DFT results

- FeNbTe3 [P21/m]: r²SCAN+rVV10 V_zz(Fe) -6.81 ×10²¹ V/m², asymmetry parameter of the electric field gradient at Fe 0.17, V_zz(Nb) 2.50 ×10²¹ V/m², asymmetry parameter of the electric field gradient at Nb 0.45, size of the Nb NMR quadrupolar coupling C_Q 19.3 MHz, max. NQR freq. (Nb) 3.16 MHz